First-principles data

Calculations on Be1 C2 Ca1 O6 (I-42d) with DFT (r2SCAN) yield a mass density of 2.77 g/cc and a cohesive energy (E_coh) of 6.05 eV per atom.
With DFT (r2SCAN), we obtain for Re3Ni4Ir (P-6m2) a heat of formation of 0.02 eV per atom.